SrWO₄ (strontium tungsten oxide) in P4/nbm, La at the Sr position; r2SCAN with HSE06 band edges (remark: further charges may be stable); trap level Et − Ev (0/+): 4.24 eV; trap depth Ec − Et (0/+): 1.10 eV
ordered LiSn₀.₅Ge₀.₅Cl₃ in R3; r2SCAN+rVV10; formation energy: -1.48 eV/atom